Simulation summary

We ran DFT (PBEsol) on Co3NiSi8 (No. 65) (under 15 GPa pressure) and found that its DOS within ~0.4 eV of E_F is 0.235 states/eV per atom.
When Ag2BiO3 (Pc) (+1.12% shear strain between [100] and [010]) is calculated with DFT (r2SCAN), the hole conductivity effective mass (directional harmonic mean) is 1.218 m_e, the strain energy is 0.122 meV atom⁻¹ and the shear component of the stress tensor is 0.221 GPa.
We ran DFT (PBEsol) on PtNiAl3 (No. 156) (+1% equibiaxial strain in (0001)) and found that its DOS within ~0.2 eV of E_F is 0.217 states/eV per atom.
We ran PET-OMat-S (machine-learned potential) on PtNi3GeSi3 (No. 6) and found that its average volume per atom is 13.4 Å^3/atom.
When Sc2GaN3 (No. 71) (+2.4% uniaxial deformation along [100]) is calculated with DFT (PBEsol), the average volume per atom is 10.8 Å^3/atom.
We ran DFT (r2SCAN) on a freestanding sheet of TaMoSe3Te (+1% in-plane biaxial strain) and found that its DOS within ~0.2 eV of E_F is 0.456 states/eV per atom, its strain energy is 2.523 meV atom⁻¹ and its avg. in-plane σ_2D (tension > 0) is 1.226 N/m.
We ran r2SCAN+rVV10 on Sr2BiNbO6 (No. 123) and found that its DOS within ~0.2 eV of E_F is 0.124 states/eV per atom.
When TaW (No. 10) (-0.5% uniaxial deformation along [100]) is calculated with EAM (force field), the strain energy is 0.412 meV atom⁻¹ and the uniaxial stress σ (positive in tension) is -1.564 GPa.
When Ga2AlPAs2 (Imm2) is calculated with DFT (r2SCAN), the m_e* is 0.12 m_e.
We ran SCAN on Zn3InPAs2 (No. 187) (remark: doubtful: it includes the strain energy of another functional's geometry) and found that its formation energy per atom is -0.07 eV per atom.
We ran GLLB-SC on a sheet of Ga4Te2SeS (-1% uniaxial strain along a shortest lattice vector) and found that its computed band gap E_g is 2.42 eV.
When LaAgZn (P-6m2) is calculated with DFT (r2SCAN) (remark: doubtful: it includes the strain energy of another functional's geometry), the formation energy per atom is -0.36 eV per atom.